One HF molecule in fluorosilicate glass (SiOF) with 7% F (modelled as Si36F8O68) (at one cell's bottleneck, in a ring of 6 Si and 6 O atoms, centred 2.26 Å from the nearest atom of the undisturbed glass, closest contact H to O 1.56 Å) was studied in transition-state theory on r2SCAN+rVV10 (remark: not checked against measurements; the glass is a bond-switching model; may hold only below about 10^4 Pa; uncertain by an order of magnitude or more; a real film may be far more permeable), where its cell-specific log10 permeability (mol/(m s Pa), dilute gas, T = 25 °C) equals -16.4.